When a defect pair of a nitrogen substitutional on oxygen and a nitrogen substitutional on oxygen in quartz (SiO2) (P3_221, #154) (charge +1, spin 1/2, about C1 symmetry, nucleus: O with 2 Si at 1.59 to 1.64 Å, 3.59 Å from the atom with the most spin) is calculated with DFT-HSE06, the isotropic hyperfine parameter a for ¹⁷O is -13.6 MHz, the anisotropic ¹⁷O hyperfine coupling constant b (A∥ = a + 2b) is -2.03 MHz, the ¹⁷O quadrupole coupling constant is -5.59 MHz, the EFG asymmetry parameter η is 0.23, the ∫(ρ↑ − ρ↓) dV over the atom's Voronoi cell is 0.012 electrons and the integrated s spin density inside the atomic PAW sphere is 0.002 electrons.